Calculated properties

PBEsol predicts that tetragonal AgCo2Cu (100) (No. 139) (8.9-Å-thick slab) has a largest on-site spin moment of 1.880 Bohr magnetons. HSE06 predicts that rhombohedral AlAs3Ga4N2 (11-20) (No. 160) (7.3-Å-thick slab) has an ionization energy of 5.45 eV. PBEsol gives rhombohedral ordered GeS0.4Se0.4Te0.2 (11-20) (No. 160) (5.9-Å-thick slab) an ionization energy of 4.80 eV. r2SCAN gives CaY2O4 (Cmcm) a V/N of 14.1 Å^3/atom. PBEsol gives tetragonal ordered Sr0.8Ca0.2O (001) (No. 87) (10.1-Å-thick slab) an EA of 1.05 eV. PBEsol0 gives monoclinic ordered LiAlSe1.5S0.5 (No. 5) (remark: doubtful: it includes the strain energy of another functional's geometry) an enthalpy of mixing ΔH_mix from the I-42d end members LiAlS2 and LiAlSe2 of 3.019 meV atom⁻¹. PBEsol predicts that the point defect V_{Mg}^0 in cubic C2Co6GaMg (No. 225) (40-atom simulation cell) has a density of states within about 0.4 eV of the Fermi energy of 0.919 states/eV per atom, a spin polarization near EF of -19.93 %, a net spin magnetization integrated over the cell of 6.189 Bohr magnetons and a largest on-site spin moment of 0.321 Bohr magnetons. PET-OMAD-S (machine-learned potential) gives the point defect Si_{Ga} in orthorhombic AlAs6Ga2In3 (No. 25) (sublattice concentration 1/4) a substitutional energy of 0.82 eV. MACE-MPA-0 (machine-learned potential) gives monoclinic ordered Mg0.5Cd0.25Hg0.25Se (No. 8) an aggregate shear-wave velocity VS of 1.772 km/s and a Debye temperature (elastic) of 193.0 K. r2SCAN predicts that the point defect Pb_{Al} (site 2 of 3) in rhombohedral Al5GaP6 (No. 146) (sublattice concentration 1/20) has a unit cell dimension a of 6.730 Å, a c lattice constant of 19.15 Å, a mean distance between the dopant and its 4 nearest neighbours of 2.670 Å and a change in average atomic volume of 1.704 %. r2SCAN predicts that hexagonal RuV3Zr2 (10-10) (No. 194) (13.6-Å-thick slab) has a theoretical E_gap of 0.00 eV. TASK predicts that the point defect Eu_{Sr} (next to 6 As and 6 Cu) in trigonal As4Cu2Fe2Sr3 (No. 164) (sublattice concentration 1/9) has a density of states within about 0.4 eV of the Fermi energy of 0.542 states/eV per atom, a spin polarization near EF of 29.98 %, a net spin magnetization integrated over the cell of 28.14 Bohr magnetons and a largest on-site spin moment of 6.514 Bohr magnetons. HSE06 gives AgRa2ReS2O4 (I4/mmm) a theoretical E_gap of 1.83 eV. PBEsol gives orthorhombic CoLaSr (100) (No. 63) (5.9-Å-thick slab) (remark: doubtful: a label or description may not fit the structure that was computed) an average nearest-neighbor distance ⟨dNN⟩ of 2.677 Å, a film thickness t from the outermost nuclear positions of 7.167 Å and a separation of the closest pair of atoms of 2.148 Å. PET-OMAD-S (machine-learned potential) predicts that tetragonal Cu5GaZn2 (No. 139) has a V/N of 12.1 Å^3/atom. MACE-MPA-0 (machine-learned potential) predicts that monoclinic CoFe5Hf4Mn2 (No. 12) has a V/N of 14.2 Å^3/atom. MACE-MPA-0 (machine-learned potential) predicts that monoclinic PbSe2Sn (No. 12) has a V/N of 28.9 Å^3/atom. PET-OMAD-S (machine-learned potential) predicts that the point defect Sb_{Sn} (9-fold site) in monoclinic Ca3Ni2Sn4 (No. 12) (sublattice concentration 1/16) has a substitutional energy of -0.31 eV. PET-OMat-S (machine-learned potential) gives orthorhombic AlOZr3 (No. 63) a bulk elastic modulus of 128 GPa. r2SCAN gives the (001) surface of NbNiGe (I4/mmm) (12.9 Å film) a surface energy per unit area of 2.02 J m⁻². PBEsol gives the (11-20) surface of MnCuGa (P-6m2) (10.2 Å film) a theoretical E_gap of 0.00 eV. r2SCAN0 gives the point defect V_{Bi}^0 (site 2 of 2) in rhombohedral Bi2FeO6Ti (No. 146) (30-atom simulation cell) a theoretical largest spacing between adjacent energy levels near the Fermi level of 4.291 eV, a theoretical highest occupied to lowest unoccupied eigenvalue gap of 4.291 eV, a net spin magnetization integrated over the cell of 15 Bohr magnetons and a largest on-site spin moment of 4.259 Bohr magnetons. PBEsol gives the point defect W_{Mg} in rhombohedral magnesium cyanamide (No. 166) (sublattice concentration 1/13) a net spin magnetization integrated over the cell of 2 Bohr magnetons and a largest on-site spin moment of 1.103 Bohr magnetons. r2SCAN+rVV10 predicts that monoclinic Cu2NiSn4 (010) (No. 12) (10.3-Å-thick slab) has a work function of 4.55 eV.